Calculated properties

Mn3Fe6Pt2Pd intermetallic (Pmm2, #25), Al incorporated on the Pt sublattice (Al_Pt) (next to 6 Fe, 6 Mn, 1 Pd and 1 Pt), 1 in 4 by PBEsol+DMFT => max. long-lived d moment (PM state) 3.642 Bohr magnetons, largest instantaneous d-shell magnetic moment 3.780 Bohr magnetons
Cu3S2Cl2 (I213, #199) by PBEsol+DMFT => max. long-lived d moment (PM state) 0.043 Bohr magnetons, largest instantaneous d-shell magnetic moment 0.532 Bohr magnetons, ratio of the quasiparticle effective mass to the band mass 1.039
Ti3HfCN3 (Pm-3m), Sn substituting for Hf, 1 in 4 by PBEsol+DMFT => max. long-lived d moment (PM state) 0.118 Bohr magnetons, largest instantaneous d-shell magnetic moment 1.462 Bohr magnetons
Ta5VPt2 intermetallic (P-4m2, #115), Al incorporated on the Pt sublattice (Al_Pt), 1 in 8 by PBEsol+DMFT => max. long-lived d moment (PM state) 0.694 Bohr magnetons, largest instantaneous d-shell magnetic moment 1.974 Bohr magnetons
gupeiite (Fe3Si), Cu incorporated on the Si sublattice (Cu_Si), 1 in 8 by PBEsol+DMFT => max. long-lived d moment (PM state) 2.291 Bohr magnetons, largest instantaneous d-shell magnetic moment 2.576 Bohr magnetons
chalcopyrite CuGaS2, Fe incorporated on the Cu sublattice (Fe_Cu), 1 in 8 by PBEsol+DMFT => max. long-lived d moment (PM state) 2.792 Bohr magnetons, largest instantaneous d-shell magnetic moment 2.864 Bohr magnetons
HfCoNi4 intermetallic (F-43m, #216), neutral Ni monovacancy (V_Ni), 24-atom cell by PBEsol+DMFT => max. long-lived d moment (PM state) 1.570 Bohr magnetons, largest instantaneous d-shell magnetic moment 1.825 Bohr magnetons
NiC2N2S2 (C2/m) by PBEsol+DMFT => max. long-lived d moment (PM state) 1.748 Bohr magnetons, largest instantaneous d-shell magnetic moment 1.833 Bohr magnetons